Simulation summary

formula  space group  system  method  remark  result
reaction Rh(EtCp)(cod)* + O* → Rh(cyclo[C(CHCH3)CHCHCHCH])(cod)* + OH* on Rh(111) precovered with 7.6 O per nm²  -  1.57 nm² cell, cod: 1,5-cyclooctadiene  rev-vdW-DF2  this method missed its lab check on clean surfaces' barriers; the layer has a lower arrangement that the search missed; the search may have missed a lower arrangement of the layer; it binds differently on the clean surface; the clean surface's cell may differ in width  ΔΔE_TS (covered − clean, each vs. gas phase) 0.82 eV
oxidation of the Ge–Ge bond in the Ge model cluster GeH$_{2}$(GeH$_{3}$)-GeH$_{3}$ by aqueous H$_{2}$O$_{2}$  -  etchant conc. 1 M, single-step oxidation, 3 added explicit H₂O  DLPNO-CCSD(T)/CBS//B3LYP-D4 plus ωB97M-V/SMD solvation  this method missed its lab check; another saddle is lower in this method; ωB97M-V's barriers for Ge and SiGe are far above those from measured etch rates  activation free energy at 25 °C (largest rise from the reactants or any earlier minimum) 188.0 kJ mol⁻¹; log10(k$_{Eyring}$/s⁻¹) per bond at 25 °C with 1 mol/L etchant -20.1
Si-O bond-breaking step in wet etching of low-k OSG (modeled by the Si(CH$_{3}$)F$_{2}$-OSiH$_{3}$ cluster) by HF plus H$_{3}$O⁺ in water  -  with 3 extra water molecules treated explicitly, 1 mol L⁻¹ preassembled etchant, via an associative pathway  ωB97M-V/SMD//B3LYP-D4  this method missed its lab check  electronic energy change on forming the reactant complex from the isolated reactants -19.7 kJ mol⁻¹; electronic energy of TS1 (Si–F bond formation and H transfer) relative to the separated reactants -6.7 kJ mol⁻¹; E$_{el}$(INT1, adduct) − E$_{el}$(separated reactants) -18.8 kJ mol⁻¹; relative electronic energy of TS2 (2 H transfers, separated reactants as zero) -5.8 kJ mol⁻¹; relative electronic energy of the second intermediate (adduct, separated reactants set to zero) -18.5 kJ mol⁻¹; ΔE$_{el}$ of the Si–O bond-breaking transition state TS3 vs. separated reactants -16.4 kJ mol⁻¹
O vacancy decorated with 2 H atoms in the interfacial region of Al$_{2}$O$_{3}$ on Ge(001)  -  0.4 Å into the amorphous Al$_{2}$O$_{3}$ from interface 1, the upper (001) face of germanium against Al$_{2}$O$_{3}$  r2SCAN  one site in one model; the passivant doesn't stay bonded at the defect; not checked against measurements  binding energy of 2 H relative to free atoms (positive = bound), in charge state 0 before and after 5.83 eV; E$_{bind}$ (positive = bound) referenced to 2 H atoms in vacuum, E$_{F}$ = E$_{V}$ of Ge 5.83 eV; E$_{b}$(2 H), free-atom reference, positive if bound, E$_{F}$ = E$_{VBM}$ + E$_{g}$/2 of Ge 5.83 eV; binding energy relative to 2 atomic H (positive if bound), E$_{F}$ = E$_{VBM}$ + E$_{g}$ of Ge 5.83 eV
alpha-Al2O3  R-3c  interstitial Fe, charge +3, 1 unpaired electron, no free-carrier scattering, averaged over directions  HSE06 (partly with r²SCAN force constants) + T-matrix and Boltzmann transport  the same calculation in r2SCAN missed its lab check on dopants that give free carriers; the defect's scattering is probably a little low; leaves out scattering by the defect's spin or reorientation  defect density required to reduce the lattice thermal conductivity by 10% at 300 K 2.4e+19 cm⁻³; defect density required to reduce the lattice thermal conductivity by 50% at 300 K 3.7e+20 cm⁻³
silylated a-SiO$_{2}$ (OSiMe3: 2.1 nm⁻², OH: 2.1 nm⁻²)  -  etch step (*O)3Si(OH) + HCl(g) → (*O)3SiCl + H2O(g) (HCl replacing OH), at the Si atom initially coordinated to four O atoms at 1.60, 1.61, 1.62 and 1.65 Å, breaking the 1.62 Å bond, 1.45 nm² supercell  RPBE//r²SCAN+rVV10  r2SCAN+rVV10 missed its lab check on barriers; one patch of a glass that a learned potential made; one site of one small amorphous model  ΔE‡ relative to the adsorbed reactants 1.53 eV; TS energy relative to isolated reactants 1.73 eV; activation energy of the reverse reaction starting from the adsorbed products 0.27 eV; overall energy barrier (largest increase from any state to a subsequent one, including desorption) 1.73 eV
SiH$_{2}$Cl$_{2}$ on clean TaC(100)  -  coverage 0.78 per nm², reacted: split into SiH2Cl (on C and Ta) and Cl (on Ta), 1 Si-Cl bond opened  r²SCAN+rVV10  this method missed its lab check; other products may be lower  reactive adsorption energy from the gas (negative if exothermic) -2.04 eV
3R-MoS2  R3m  Pd on Mo's site  HSE06  less sure for a partly filled d or f shell; a lower state may be missing  (0/1−) level relative to the valence band maximum 0.51 eV; (0/1−) level's depth below the conduction band minimum 0.78 eV
yttrium aluminum garnet (YAG)  -  Ag-for-Al substitution (Ag$_{\mathrm{Al}}$), site 16a, first coordination shell 6 × O, average site–O distance 1.92 Å  r2SCAN  the spin is unsure  no. of unpaired electrons for defect charge +2 0.0; no. of unpaired electrons for defect charge +1 1; no. of unpaired electrons for defect charge 0 2; no. of unpaired electrons for defect charge -1 1; no. of unpaired electrons for defect charge -2 0.0; m$_{loc}$(Ag), q = +1, PAW-sphere projection 0.34 μB
H-terminated Ge(001)-(2×1) except at the reaction site  -  reaction SiH2Cl2(g) → SiH2Cl* + Cl* (dissociative adsorption; SiH2Cl goes to the Ge atom and Cl to the Sn atom) at neighbouring atoms of two dimers in one row (bare Ge and bare Sn), A = 2.56 nm² per surface cell  HSE06-D3(BJ)//r²SCAN+rVV10  not checked against measurements  E$_{ads}$ before reaction (negative = bound) -0.67 eV; ΔE$_{rxn}$ from the separated reactants to the product -1.87 eV
glassy Al$_{2}$SiO$_{5}$  -  reaction Al-O + HCl → Al-Cl + H-O of one molecule with one Al-O bond, state: product, site: one 1.92 Å bond selected for low TS energy, attacked Al neighbours: 5 O, leaving O neighbours: 3 Al, angles to the bond at O: 124°, 127°  r²SCAN+rVV10  a learned potential made the glass  net atomic charge on the attacked Al (Bader) 2.49 e; net atomic charge of the leaving O from Bader analysis -1.52 e; net Bader charge on the reacting molecule's Cl -0.77 e; transferred-H Bader charge 0.63 e
reduced-density amorphous InGaZnO$_{4}$ (ρ = 4.75 g cm⁻³)  -  O atom (bonded to 1 Ga and 2 Zn; 2.82 Å from the defect) at an O vacancy holding one H (charge -1; as H on metal; the missing O was bonded to 3 In; nearest metals In at 1.7 Å, In at 1.7 Å, In at 2.2 Å, Zn at 3.1 Å and Zn at 3.3 Å)  HSE06 on r²SCAN geometries  such values missed their lab check; a learned potential made the glass; it may ionize in a larger cell; metals trap two of the electrons, and in HSE06 such forms are almost never as stable as charge +1  nuclear quadrupole coupling constant C_Q of ¹⁷O 5.63 MHz
chromium-doped GaN, rocksalt phase, doping level 8.33% of cation sites  -  zero pressure, one Ga$_{44}$Cr$_{4}$N$_{48}$ SQS  r2SCAN  the same calculation in r2SCAN+rVV10 missed its lab check; an electronic state is unsure  relative energy (wurtzite phase = 0) 735.9 meV per formula unit
amorphous InGaZnO_x (In/Ga/Zn molar ratio 4/1/1)  -  H atom (of a hydroxyl; nearest O at 0.967 and 2.47 Å; its O has In at 2.20 Å (which has 6 O), In at 2.21 Å (6 O), In at 2.38 Å (5 O)) at interstitial H (charge +1; as a hydroxyl; nearest metals In at 2.6 Å, In at 2.7 Å, In at 2.7 Å, In at 3.0 Å and In at 3.1 Å)  r2SCAN  such values missed their lab check, which had only other elements; a learned potential made the glass  ²H quadrupole coupling constant C_Q 0.300 MHz; quadrupolar asymmetry parameter η$_{Q}$ 0.03
non-crystalline Ga-Zn oxide of metal composition Ga:Zn = 1:5  -  Zn atom (bonded to 4 O; 2.57 Å from the defect) at an O vacancy holding two H (charge +2; as one H on metal and a hydroxyl; the missing O was bonded to 2 Ga and 1 Zn; nearest metals Ga at 1.7 Å, Zn at 2.0 Å, Ga at 2.9 Å, Zn at 3.0 Å and Ga at 3.3 Å)  r2SCAN  such values missed their lab check; a learned potential made the glass  ⁶⁷Zn quadrupolar coupling constant C_Q 27.5 MHz; quadrupolar asymmetry parameter η$_{Q}$ 0.27
diamond (carbon)  -  Mg–H complex (Mg$_{\mathrm{C}}$–H$_{\mathrm{i}}$), total spin moment of 2 μB in the +1 charge state and 1 μB in the 0 charge state  DD-r²SCAN  such values missed their lab check  photon energy of vertical emission on electron capture at charge +1, if radiative 4.09 eV; vertical electron photoionization energy of the defect in charge state 0 4.46 eV; vertical luminescence energy for valence-band hole capture, initial defect charge 0 1.13 eV; vertical optical ionization energy, hole to the valence band, initial charge state +1 1.50 eV
non-crystalline In-Ga oxide of metal composition In:Ga = 1:2  -  Ga atom (bonded to 5 O; to 4 O without the defect; 3.84 Å from the defect) at interstitial H (charge -1; as a hydroxyl; nearest metals Ga at 2.4 Å, In at 2.8 Å, Ga at 2.9 Å, Ga at 3.1 Å and Ga at 3.4 Å)  LAK on r²SCAN geometries  such values missed their lab check; a learned potential made the glass; metals trap two of the electrons, and in HSE06 such forms are almost never as stable as charge +1  C_Q (e²qQ/h) of ⁷¹Ga -27.7 MHz
ordered AlSb$_{0.75}$As$_{0.25}$  No. 215  interstitial Mn atom (Mn$_{\mathrm{i}}$), alloy with an ordered atomic arrangement  DD-RSH-CAM  a lower state may be missing; spin-orbit coupling matters here, and is left out; a less sure level; may be too deep; less sure for a partly filled d or f shell; this method missed its lab check  (1+/0) level relative to the valence band maximum 1.43 eV; (1+/0) level's depth below the conduction band minimum 0.04 eV
bare tetragonal SrTiO3(001), SrO-ended  -  ordered monolayer of the thiol C4H10S (R-SH → RS* + H*, R = butyl, H* on a surface anion), 3.3 molecules per nm², 1 per cell  rev-vdW-DF2  this kind of calculation missed its lab check; such changes were mostly too negative  surface-dipole contribution to the work function change on coating (vacuum-level step, no band bending) 2.20 eV
Hf$_{0.5}$Zr$_{0.5}$O$_{2}$ + 12.5 at.% Ga (cation basis), orthorhombic Pbca, antipolar, with 3.12% of O sites empty to balance the dopant charge  -  Hf$_{14}$Zr$_{14}$Ga$_{4}$O$_{62}$ SQS supercell, one configuration, matched to the polar phase's (111) plane at +2% biaxial strain, own lowest-energy orientation  r²SCAN+rVV10  -  volume/cation 33.71 Å3; σ$_{∥}$ (mean in-plane stress, tensile positive) 7.6 GPa
MFM capacitor of tetragonal (P4mm) PbZr$_{0.5}$Ti$_{0.5}$O$_{3}$ (001) with its Rh-terminated RhAl(001) top and bottom electrodes shorted  -  16 cation planes thick, ending in (Zr,Ti)O2 below and PbO above, ordered alloy, CsCl-type RhAl strained to fit the film, abrupt single-domain model, at the top electrode  PBEsol with a finer k-mesh on r²SCAN+rVV10 geometries  the same calculation in r2SCAN+rVV10 missed its lab check; the electrode is strained by up to 5.2%; a band edge is near the Fermi level in r2SCAN+rVV10, so carriers may spill into the film; includes any change in the interface's bonding  change in electron Schottky barrier height on polarization reversal (P away from minus toward the electrode) 0.55 eV
glassy Y$_{2}$O$_{3}$  -  reaction Y-O + HBr → Y-Br + H-O of one molecule with one Y-O bond, at a typical 2.2 Å Y–O bond (attacked Y with CN = 6 to O, leaving O bound to 4 Y, angles 104°, 106° and 134° to the bond), final state  r²SCAN+rVV10  a learned potential made the glass; other bonds change too; the molecule falls apart with no barrier; the attacked bond doesn't fully break  net atomic charge on the attacked Y (Bader) 2.18 e; net atomic charge of the leaving O from Bader analysis -1.39 e; net Bader charge on the reacting molecule's Br -0.72 e; transferred-H Bader charge 0.58 e
clean Ru(0001)  -  band of the C-H stretch of CH3 bonded to C (the higher in wavenumber of 2 such; 2 modes per cell) at the reacting site after the step SiH3(NiPr2) → SiH3* + NiPr2*, in-plane cell area of 1.0 nm²  rev-vdW-DF2  the product may have lower forms  mean length of the bonds involved in the stretch 1.103 Å
non-crystalline In-Ga oxide of metal composition In:Ga = 1:5  -  O atom (bonded to 3 Ga at 1.83 to 1.91 Å), melt-quench model no. 4, without defects  r²SCAN with semicore states  such values missed their lab check; a learned potential made the glass  nuclear quadrupole coupling constant C_Q of ¹⁷O 5.09 MHz